{"formula": "HCOOH* → HCO* + OH* on CO-precovered Mo(110) (10.7 CO/nm²)", "case": "1.12 nm² surface supercell", "xc": "harmonic transition-state theory on optB88-vdW//rev-vdW-DF2", "remark": "the same calculation in rev-vdW-DF2 missed its lab check on clean surfaces' barriers; the barrier may be too high, as the path starts above the reactants' lowest state; any barrier to entering the layer is left out", "log10 of the reactive sticking probability at 300 °C, assuming no blocking by the layer": -6.2}
{"formula": "the reaction Ru(C2H5)Cp(CO)2* → Ru(cyclo[CCHCHCHCH])(C2H5)(CO)2* + H* on Ru(10-15) precovered with 8.9 CO per nm²", "case": "1.69 nm² cell", "xc": "harmonic transition-state theory on optB88-vdW//rev-vdW-DF2", "remark": "the same calculation in rev-vdW-DF2 missed its lab check on clean surfaces' barriers; the barrier may be far too high, as the path may not begin at the reactant's lowest pose; any barrier to entering the layer is left out; may be too fast, as any rise to the separated fragments isn't counted", "log10 of the reactive sticking probability at 300 °C, assuming no blocking by the layer": -0.1}
{"formula": "the reaction RhCp(CO)2* → Rh(CO)2* + (Cp)* on Rh(211) precovered with 1.7 (Cp) per nm²", "case": "1.78 nm² cell", "xc": "harmonic transition-state theory on r2SCAN+rVV10//rev-vdW-DF2", "remark": "the same calculation in rev-vdW-DF2 missed its lab check on clean surfaces' barriers; the layer rearranges into a higher form than its reference, and a lower one may exist; the search may have missed a lower arrangement of the layer; the slab's lower magnetic state isn't used; may be too fast, as any rise to the separated fragments isn't counted", "log10 of the reactive sticking probability at 300 °C, assuming no blocking by the layer": 0.0}
{"formula": "*IrCl3 → *IrCl2 + *Cl on Ir(111) predosed with boron to 21.3 atoms nm⁻²", "case": "1.03 nm² surface supercell", "xc": "harmonic transition-state theory on optB88-vdW//rev-vdW-DF2", "remark": "the same calculation in rev-vdW-DF2 missed its lab check on clean surfaces' barriers; the barrier may be too high, as the path starts above the reactants' lowest state; the saddle has no imaginary mode on a rigid slab; the surface itself rearranges; the search may have missed a lower arrangement of the layer; may be too fast, as any rise to the separated fragments isn't counted", "log10 of the reactive sticking probability at 300 °C": 0.0}